DFT results

We ran DD-r²SCANH on Li$_2$N$_2$Ti (P$\bar{3}$m1) and found that its excess of the smallest direct bandgap over the fundamental bandgap at the DD-r2SCANH level is 0.63 eV.

When AlKSe$_2$ (I4/mcm) is calculated with DD-r²SCANH with spin-orbit coupling, the excess of the smallest direct bandgap over the fundamental bandgap at the DD-r2SCANH level is 0.00 eV.

We ran DD-r²SCANH with spin-orbit coupling on CuLu$_3$S$_7$Si (P6$_3$) and found that its excess of the smallest direct bandgap over the fundamental bandgap at the DD-r2SCANH level is 0.03 eV.

We ran DD-r²SCANH with spin-orbit coupling on SrO$_2$ (strontium dioxide) (I4/mmm) and found that its excess of the smallest direct bandgap over the fundamental bandgap at the DD-r2SCANH level is 0.00 eV.

When titania(B) (C2/m) is calculated with DD-r²SCANH, the excess of the smallest direct bandgap over the fundamental bandgap at the DD-r2SCANH level is 0.20 eV.

We ran DD-r²SCANH on BePO3F (R3) and found that its excess of the smallest direct bandgap over the fundamental bandgap at the DD-r2SCANH level is 0.23 eV.

When SSiTe (R$\bar{3}$) is calculated with DD-r²SCANH with spin-orbit coupling, the excess of the smallest direct bandgap over the fundamental bandgap at the DD-r2SCANH level is 0.12 eV.

We ran DD-r²SCANH on Mg2P2O7·2H2O (Imm2) and found that its excess of the smallest direct bandgap over the fundamental bandgap at the DD-r2SCANH level is 0.17 eV.